LaScIr<sub>4</sub> in F-43m was studied in DFT-r2SCAN (remark: metallic, and in good metals electrons carry most of the heat), where its bulk over shear modulus equals 3.34, its longitudinal sound speed equals 4.41 km/s, its transverse sound speed equals 2.04 km/s, its mean sound speed equals 2.30 km/s, its Debye temperature equals 262 K and its minimum lattice thermal conductivity equals 0.69 W/(m K).